| Formula | Space group | Case | Method | Result |
|---|---|---|---|---|
| orthorhombic RhGe | - | +1.5% shear strain between [010] and [001] | PET-MAD-S 1.6 (machine-learned potential) | elastic strain energy 0.658 meV per atom; shear stress 0.968 GPa |
| hexagonal intermetallic Mn<sub>6</sub>NiBi<sub>2</sub> | P-62m | -1% biaxial strain in the (10-10) plane | r2SCAN | DOS within ~0.2 eV of E<sub>F</sub> 0.255 states/eV per atom; maximum local spin moment 4.127 μB; elastic strain energy 0.992 meV per atom; average in-plane stress (tensile positive) -0.805 GPa |
| monoclinic Pb<sub>5</sub>Ge<sub>3</sub>O<sub>8</sub> | Cm | - | r2SCAN | electron band mass 0.61 m₀ |
| rhombohedral silver titanium chloride (Ag<sub>2</sub>TiCl<sub>6</sub>) | R-3 | - | rev-vdW-DF2 | second-order elastic constant C<sub>13</sub> 16.76 GPa; second-order elastic constant C<sub>33</sub> 40.65 GPa; second-order elastic constant C<sub>44</sub> 7.61 GPa; Voigt-Reuss-Hill Poisson ratio ν<sub>VRH</sub> 0.359; polycrystalline longitudinal sound velocity 3.033 km/s; polycrystalline transverse sound velocity 1.421 km/s |